Computed values

Q: What does r2SCAN meta-GGA give for ScMg2BiO6 [R3]?
A: The hole mass (in the ab plane) is 5.3 m_e and the hole mass (along c) is 3.5 m_e.

Task: estimate the r²SCAN+rVV10 result for Cs2NdTbTe4 [P-3m1].
Answer: hole mass (in the ab plane) 0.46 m_e

Task: estimate the r²SCAN+rVV10 result for InCaRbCl4 [I4mm].
Answer: hole mass (in the ab plane) 1.3 m_e and hole mass (along c) 15 m_e

Q: What does r2SCAN meta-GGA give for BiPO4 [Pmn21]?
A: The hole mass (along b) is 0.64 m_e, the hole mass (along a) is 0.83 m_e and the hole mass (along c) is 1.1 m_e.

Q: What does r2SCAN meta-GGA give for Mg2BO3F [R-3c]?
A: The hole mass (in the ab plane) is 3.0 m_e.

Q: What does r²SCAN+U+rVV10 give for Cs2NaCrBr6 [P-3m1]?
A: The hole mass (in the ab plane) is 1.4 m_e and the hole mass (along c) is 4.3 m_e.

Q: What does r²SCAN+rVV10 give for CsRbK2OBr2 [I4mm]?
A: The hole mass (in the ab plane) is 1.4 m_e.

Q: What does r2SCAN meta-GGA give for SnAg2F6 [P21/c]?
A: The hole mass (along b) is 5.0 m_e, the hole mass (at 6° from the normal to the bc plane) is 7.6 m_e and the hole mass (at 6° from c) is 41 m_e.

Task: estimate the r²SCAN+rVV10 result for C9H7CrNO3 [P-1].
Answer: hole mass (along [10−1]) 16 m_e

Task: estimate the r²SCAN+rVV10 result for C10H18Cu2N4O10 [P-1].
Answer: hole mass (at 17° from [10−1]) 4.0 m_e and hole mass (at 15° from [101]) 17 m_e

Q: What does r²SCAN+U give for Co3CaSi4O12 [P1]?
A: The hole mass (at 6° from a) is 45 m_e.

Q: What does r2SCAN meta-GGA give for Cs2(H3PO4)(SeO4) [P21/c]?
A: The hole mass (along [10−1]) is 45 m_e.

Q: What does r²SCAN+rVV10 give for Pd2SeBr2 [I41/amd]?
A: The hole mass (in the ab plane) is 1.8 m_e and the hole mass (along c) is 0.41 m_e.

Task: estimate the r²SCAN+rVV10 result for MnTi2S6 [P-3m1].
Answer: hole mass (in the ab plane) 0.49 m_e and hole mass (along c) 0.45 m_e

Q: What does r²SCAN+rVV10 give for C6H4Cl2O2S [P21/c]?
A: The hole mass (along b) is 3.5 m_e and the hole mass (along a) is 8.7 m_e.

Q: What does r2SCAN meta-GGA give for BeF2 [P6222]?
A: The hole mass (in the ab plane) is 13 m_e and the hole mass (along c) is 5.7 m_e.

Q: What does r2SCAN meta-GGA give for TaVIr2Ge2 [Pm]?
A: The hole mass (at 2° from the normal to the ab plane) is 0.85 m_e and the hole mass (across that direction) is 0.80 m_e.

Task: estimate the r2SCAN meta-GGA result for CsYCr2O8 [P-3m1].
Answer: hole mass (in the ab plane) 2.6 m_e and hole mass (along c) 24 m_e

Task: estimate the r²SCAN+U result for FeTe3O7Br [P21/c].
Answer: hole mass (along c) 1.0 m_e, hole mass (along b) 2.7 m_e and hole mass (normal to the bc plane) 37 m_e

Q: What does r²SCAN+U give for MnEuCsO3 [Cmcm]?
A: The hole mass (along b) is 4.5 m_e, the hole mass (along c) is 4.9 m_e and the hole mass (along a) is 5.9 m_e.

Task: estimate the r2SCAN meta-GGA result for La2ZrN2Se2 [I4/mmm].
Answer: hole mass (in the ab plane) 0.34 m_e and hole mass (along c) 1.6 m_e

Q: What does r2SCAN meta-GGA give for TaCr2Ba4S9 [P321]?
A: The hole mass (in the ab plane) is 30 m_e and the hole mass (along c) is 0.42 m_e.

Q: What does r²SCAN+rVV10 give for Er2DyCs3Se6 [C2/m]?
A: The hole mass (along a) is 0.54 m_e, the hole mass (along b) is 0.54 m_e and the hole mass (normal to the ab plane) is 4.1 m_e.

Q: What does r2SCAN meta-GGA give for MoPaCsO6 [Imma]?
A: The hole mass (along b) is 2.0 m_e, the hole mass (along a) is 4.1 m_e and the hole mass (along c) is 4.7 m_e.

Task: estimate the r2SCAN meta-GGA result for Li2U3O7(PO4)2 [I41/amd].
Answer: hole mass (in the ab plane) 14 m_e and hole mass (along c) 33 m_e

Task: estimate the r²SCAN+rVV10 result for C20H12ClFO2S [P-1].
Answer: hole mass (at 6° from [10−1]) 1.0 m_e, hole mass (at 10° from [101]) 3.0 m_e and hole mass (at 2° from the normal to the ac plane) 24 m_e

Task: estimate the r²SCAN+rVV10 result for C5H9Cl4FeN2 [P21].
Answer: hole mass (along b) 3.2 m_e and hole mass (at 3° from a) 32 m_e

Q: What does r²SCAN+rVV10 give for C6H8ClNO2 [P-1]?
A: The hole mass (at 22° from [110]) is 1.4 m_e, the hole mass (at 19° from [1−10]) is 2.7 m_e and the hole mass (at 3° from the normal to the ab plane) is 12 m_e.

Task: estimate the r²SCAN+rVV10 result for C2H3N3OS [P-1].
Answer: hole mass (at 19° from [110]) 11 m_e and hole mass (at 3° from [1−10]) 16 m_e

Q: What does r2SCAN meta-GGA give for CuTi(PO4)2 [P21/m]?
A: The hole mass (along b) is 23 m_e.

Task: estimate the r2SCAN meta-GGA result for PtAgF5 [C2/c].
Answer: hole mass (at 8° from the normal to the bc plane) 2.5 m_e, hole mass (at 8° from c) 15 m_e and hole mass (along b) 27 m_e

Q: What does r²SCAN+U+rVV10 give for FeTlCsBr4 [P21/m]?
A: The hole mass (at 2° from the normal to the ab plane) is 20 m_e.